First-principles data

[harmonic transition-state theory on optB88-vdW//rev-vdW-DF2] the reaction CH3CH2OH* → CH3CH2O* + H* on Ir(111) precovered with 11.6 F per nm², 1.03 nm² cell (remark: the same calculation in rev-vdW-DF2 missed its lab check on clean surfaces' barriers): log10 k_fwd (s⁻¹) at 200 °C = -2.1, log10 k_fwd (s⁻¹) at 300 °C = 0.6, log10 k_fwd (s⁻¹) at 400 °C = 2.5, common logarithm of the rate constant of the back reaction in s⁻¹ per site, at 300 °C and unit coverages = 5.7